With r2SCAN-D4/SMD//B3LYP-D4, we obtain for the aqueous cleavage of the Sn-O bond of Sn(CH3)(OH)2-OSn(OH)2CH3 (a cluster model of a tin-oxo resist) by acid hydrolysis with H3O⁺ (3 additional explicit water molecules, 1 M etchant, hydrolysis) (remark: this method missed its lab check; includes the metal's uptake of water; the metal may hold too few waters; forms with a further bridge, which can be much lower, were left out) a ΔGRC relative to isolated reactants (T = 25 °C) of -31.0 kJ/mol and a relative Gibbs energy of the post-reaction complex (25 °C, separated reactants as zero) of -20.2 kJ/mol.

With rev-vdW-DF2, we obtain for CH3C(CH)CHC(CH)CH3 on Ru(10-15) a d_min(C–Ru), adsorbate C to surface Ru of 2.04 angstrom and a longest C-C bond length in the adsorbate of 1.51 angstrom.

With HSE06 on r2SCAN geometries, we obtain for an O atom (bonded to 2 In and 1 Zn; 3.23 Å from the defect) at an O vacancy (charge +2; the missing O was bonded to 3 In; nearest metals In at 2.3 Å, In at 2.5 Å, In at 2.7 Å, Ga at 3.2 Å and Ga at 3.6 Å) in low-density amorphous InGaZnO4 (4.75 g/cm³) (remark: such values missed their lab check; a learned potential made the glass) a nuclear quadrupole coupling constant C_Q of ¹⁷O of 6.13 MHz.

Calculations on the reaction of ZrCl4 with SiHCl3 to form Zr(SiCl3)Cl3 and HCl in the gas phase with PBE0-D3(BJ)//ωB97X-D3(BJ) (remark: not checked against measurements; the saddle lies below the separated products) yield an enthalpy of the singlet transition state relative to the separated reactants at 298 K of 174.1 kJ/mol.

Calculations on the reaction O-H* + MoO2Cl2 → O-MoO2Cl* + HCl at a full inhibitor layer of bis(dimethylamino)dimethylsilane (bound by SiMe2(NMe2)2 + 2 H* → SiC4H13N* + C2H7N; 2.0 per nm²), less one molecule per cell, on amorphous WO3 with 4.1 OH per nm² (a model of tungsten's native oxide) (1.46 nm² cell) with HSE06-D3(BJ)//r2SCAN+rVV10 (remark: not checked against measurements; one patch of a glass that a learned potential made) yield a reaction energy with the products still adsorbed, referenced to the separated reactants of -1.29 eV and an E(separated products) − E(separated reactants) of -0.65 eV.

Calculations on gaseous SiMeI2⁺ (singlet, cation of: diiodo(methyl)silicon) with ωB97X-D3(BJ) yield a zero-point vibrational energy (ZPVE) of 1.067 eV, a harmonic frequency of the softest vibrational mode of 38 cm^-1 and a highest harmonic frequency ω_max of 3179 cm^-1.

With r²SCAN, we obtain for one oxygen atom captured by a single vacancy in hexagonal Hf (P63/mmc) (nearest neighbors of O: 5 Hf) an O vibrational energy ħω (lowest of three modes, frozen host lattice) of 47 meV, an O LVM energy (middle of 3 modes, fixed host) of 53 meV and an energy of the highest of the three local vibrational modes of O in a frozen host lattice of 53 meV.

With PBEsol on r2SCAN geometries, we obtain for vacancy-mediated Co diffusion in hexagonal C1 Mo1 (P-6m2) (occupying the C lattice site, associated with a missing C atom) (remark: not checked against measurements; activation energies built on it missed their lab check) an Em along [110] of 2.37 eV, an upper bound on the migration barrier within the (001) plane of 2.44 eV, an Em (3D), upper bound of 4.07 eV and an energy of the highest solute–vacancy exchange transition state above the lowest-energy solute–vacancy pair of 2.37 eV.